Computed values

We ran r2SCAN+rVV10 on a disordered solid solution of GaInSb (Ga fraction 0.378) in F-43m and found that its average Ga–Sb nearest-neighbor distance is 2.67 Å and its average In–Sb nearest-neighbor distance is 2.81 Å.
When a disordered solid solution of CaIr0.5Pt0.5O3 in Cmcm is calculated with r2SCAN meta-GGA, the average Ir–O nearest-neighbor distance is 2.02 Å and the average Pt–O nearest-neighbor distance is 2.04 Å.
We ran r2SCAN+rVV10 on a random alloy of Ge0.896Sn0.104Se in Pnma and found that its average Ge–Se nearest-neighbor distance is 2.56 Å and its average Sn–Se nearest-neighbor distance is 2.76 Å.
We ran r2SCAN+rVV10 on a disordered solid solution of W0.85V0.15S2 in R3m and found that its average W–S nearest-neighbor distance is 2.40 Å and its average V–S nearest-neighbor distance is 2.36 Å.
We ran r2SCAN meta-GGA on a disordered solid solution of Gd0.75Y0.25VO4 in I41/amd and found that its average Gd–O nearest-neighbor distance is 2.40 Å and its average Y–O nearest-neighbor distance is 2.38 Å.
We ran r2SCAN meta-GGA on a random alloy of YMg0.733Au0.267 in Pm-3m and found that its average Y–Mg nearest-neighbor distance is 3.29 Å and its average Y–Au nearest-neighbor distance is 3.16 Å.
When a disordered solid solution of Ni0.5Fe0.5CO3 in R-3c is calculated with r2SCAN+U, the average Ni–O nearest-neighbor distance is 2.09 Å and the average Fe–O nearest-neighbor distance is 2.14 Å.
When a disordered solid solution of CaZn3.7Pt1.3 in P6/mmm is calculated with r2SCAN meta-GGA, the average first-neighbour Zn–Zn interatomic distance is 2.64 Å, the average Zn–Pt nearest-neighbor distance is 2.61 Å and the average first-neighbour Pt–Pt interatomic distance is 2.74 Å.
We ran r2SCAN meta-GGA on a disordered solid solution of (Mg0.881Mn0.119)2Si in Fm-3m and found that its average Mg–Si nearest-neighbor distance is 2.73 Å and its average Mn–Si nearest-neighbor distance is 2.67 Å.
When a disordered solid solution of Gd0.25Bi0.75VO4 in I41/amd is calculated with r2SCAN meta-GGA, the average Gd–O nearest-neighbor distance is 2.41 Å and the average Bi–O nearest-neighbor distance is 2.45 Å.
We ran r2SCAN meta-GGA on a random alloy of Ti1.5Cr0.5GeC in P63/mmc and found that its average Ti–C nearest-neighbor distance is 2.11 Å and its average Cr–C nearest-neighbor distance is 2.05 Å.
We ran r2SCAN meta-GGA on a disordered solid solution of Ta2.25Ru0.75N5 in Cmcm and found that its average Ta–N nearest-neighbor distance is 2.09 Å and its average Ru–N nearest-neighbor distance is 2.07 Å.
When a random alloy of Sr2Cu0.5Pd0.5O3 in Immm is calculated with r2SCAN meta-GGA, the average Cu–O nearest-neighbor distance is 1.95 Å and the average Pd–O nearest-neighbor distance is 2.03 Å.
We ran r2SCAN+rVV10 on a disordered solid solution of Hf0.857W0.143Se2 in P-3m1 and found that its average Hf–Se nearest-neighbor distance is 2.66 Å and its average W–Se nearest-neighbor distance is 2.61 Å.
When a random alloy of Ga0.9Sc0.1TaO4 in P2/c is calculated with r2SCAN meta-GGA, the average Ga–O nearest-neighbor distance is 1.99 Å and the average Sc–O nearest-neighbor distance is 2.09 Å.
We ran r2SCAN meta-GGA on a disordered solid solution of SrCuTe0.233S0.767F in P4/nmm and found that its average Cu–Te nearest-neighbor distance is 2.68 Å and its average Cu–S nearest-neighbor distance is 2.45 Å.